Computed values

Crystal & Case & Functional & Remark & O 1s core-electron binding energy (CEBE) from the adsorbate-free substrate's vacuum level on a scale anchored to one measured line [eV] & O 1s binding energy shift relative to the substrate peak [eV] \\
\hline
silanol-terminated SiO2 (α-cristobalite, (101) face) with 4.9 single ≡Si–OH sites per nm² & surface O atom (bonded to Si, and to C of the adsorbate; 0.3 Å below the adsorbate-free surface's top heavy atom) beside reacted CH2 (turned into CH3 (with H from the slab, on O)), adsorbate coverage of 0.61 per nm² & PBEsol ΔSCF on r²SCAN+rVV10 geometries & its lab check passed, but had no case like this; other products may be lower & 538.29 & 0.35 \\
OH-terminated amorphous HfO2 (6.7 OH nm⁻²) & O atom (bonded to C, and to Hf of the surface) of intact adsorbed CF3COOH, adsorbate coverage of 0.84 per nm² & HSE06 ΔSCF on r²SCAN+rVV10 geometries & its lab check passed, but had no case like this; one small patch, and a learned potential made the glass; at best metastable, as a reacted form is lower; a bond of the surface opens & 535.92 & 1.57 \\
bare (0001) surface of α-Al2O3 & surface O atom (bonded to 3 Al, and to C of the adsorbate; level with the adsorbate-free surface's top heavy atom) beside intact adsorbed CO2, adsorbate coverage of 0.73 per nm² & HSE06 ΔSCF on r²SCAN+rVV10 geometries & - & 538.41 & 3.18 \\